First-principles data

LAK on r2SCAN geometries gives an O atom (neighbours Ga at 1.84 Å (which has 5 O), Zn at 1.88 Å (4 O), In at 2.09 Å (5 O); 2.75 Å from the defect) at interstitial H (charge -1; as H on metal; nearest metals In at 1.9 Å, In at 1.9 Å, Ga at 3.2 Å, Ga at 3.2 Å and Zn at 3.3 Å) in low-density a-InGaZnO4 (ρ = 4.75 g/cm³) (remark: such values missed their lab check; a learned potential made the glass; usually not the lowest form at this charge; includes a lasting rearrangement of the glass) a quadrupole coupling C_Q of ¹⁷O of 4.58 MHz and a field-gradient asymmetry η of 0.49.